DFT results

SevenNet-l3i5 (machine-learned potential) gives V6WFe (Amm2, No. 38) a bulk modulus B of 195 GPa.